crystal; space group; case; method; remark; result
Cs2TaBr6; P-3m1; -; PET-OMat-S (machine-learned potential); without LO-TO splitting; highest phonon wavenumber at q = 0 (without LO–TO splitting) 195 cm-1
Rb4Au2O; C2/m; (010) surface, 8.7 Å film; HSE06; -; γ_surf 0.15 J m-2
tetragonal Pu-Pd-In compound Pu2Pd2In; No. 127; (101) face, 3.5 Å thick; PBEsol; not the ground state; vacuum work function 3.05 eV
orthorhombic Ta-Nb-Mo compound TaNb2Mo3; No. 35; vanadium atom occupying a Ta lattice site, substituted fraction x = 1/4; PBEsol; -; energy of substitution 0.10 eV
orthorhombic Ca-Mg-Ag compound CaMgAg6; No. 25; -; PBEsol; -; "cell length a 4.806 angstrom; b-axis length 5.947 angstrom; c 5.112 angstrom"
tetragonal Zr-Mn-Rh compound Zr4MnRh3; No. 123; -; HSE06; -; calculated electronic band gap 0.00 eV
monoclinic zirconium titanium platinum silicide (ZrTi4Pt3Si8); No. 6; Pd atom occupying a Pt lattice site (PdPt) (site 2 of 3), substituted fraction x = 1/6; r²SCAN+rVV10; -; energy of substitution 0.19 eV
monoclinic scandium palladium germanide (Sc2Pd2Ge); No. 15; (110) face, 9.5 Å thick; SG4; doubtful: it includes the strain energy of another functional's geometry; γ_surf 1.69 J m-2
orthorhombic Ta-Nb-W-Mo compound Ta2NbW3Mo6; No. 71; (001) face, 13.4 Å thick; PBEsol; -; γ_surf 3.21 J m-2
trigonal O8SiSn3; No. 143; -; r2SCAN; -; electron effective mass m* 0.50 m_0
tetragonal AsLa2O2SbZn2; No. 99; -; PBEsol; -; bulk modulus B 71 GPa
monoclinic lithium titanium oxide (Li4Ti5O12); No. 15; Nb atom occupying a Ti lattice site (NbTi) (site 1 of 3), substituted fraction x = 1/10; HSE06; -; calculated energy separation between the highest filled and lowest empty states 0.000 eV
monoclinic rubidium palladium platinum oxide (Rb2PdPtO4); No. 6; neutral missing Rb atom (VRb) (next to 6 O and 3 Pt), supercell of 32 atoms; PBEsol; doubtful: it relaxed to a cell whose proportions differ from the given one's by over 8%; near-Fermi-level density of states (DOS, window half-width ≈ 0.4 eV) 0.775 states/eV per atom
rhombohedral AsLa4Te3; No. 166; -; HSE06; -; near-Fermi-level density of states (DOS, window half-width ≈ 0.2 eV) 0.417 states/eV per atom
orthorhombic yttrium aluminum selenide (Y3AlSe2); No. 71; -; PBEsol; -; lowest zone-center optical phonon frequency (negative if imaginary) 79.58 cm-1
Ba3ZrTi2O9; Amm2; -; N12-SX; -; "calculated largest energy gap near the Fermi level 4.228 eV; calculated energy separation between the highest filled and lowest empty states 4.228 eV"
Mg3Ag2Ga4Al2; P-3m1; -; BEEF-vdW; -; near-Fermi-level density of states (DOS, window half-width ≈ 0.4 eV) 0.281 states/eV per atom
rhombohedral magnesium hafnium arsenide (MgHfAs2); No. 166; (10-10) face, 4.4 Å thick; HSE06; -; near-Fermi-level density of states (DOS, window half-width ≈ 0.2 eV) 0.196 states/eV per atom
Rh3InPbS2; R-3m; neutral Rh-on-S antisite, 28-atom cell, from the pure elements; PET-OMAD-S (machine-learned potential); -; formation energy 2.82 eV
CsScGeBr6; P312; -; PET-OMat-S (machine-learned potential); -; bulk modulus B 12 GPa
Nb2S3; C2/m; -; PBEsol; -; near-Fermi-level density of states (DOS, window half-width ≈ 0.4 eV) 0.420 states/eV per atom
orthorhombic zirconium cobalt silicide (ZrCoSi); No. 62; -; LDA; -; near-Fermi-level density of states (DOS, window half-width ≈ 0.4 eV) 0.721 states/eV per atom
PuOBr; P4/nmm; (100) surface, 10.1 Å film; HSEsol; doubtful; calculated electronic band gap 2.40 eV
rhombohedral hafnium zirconium selenide (Hf3ZrSe8); No. 166; -; PBE0-1/3; doubtful: it includes the strain energy of another functional's geometry; mixing enthalpy with respect to R-3m ZrSe2 and R-3m HfSe2 0.467 meV per atom